DFT results

SevenNet-0 (machine-learned potential) predicts that Y5SbAs4 (Immm) has a bulk modulus K of 70 GPa.
HSE06 gives HfTi2S3 (P-62c) a bulk modulus K of 157 GPa.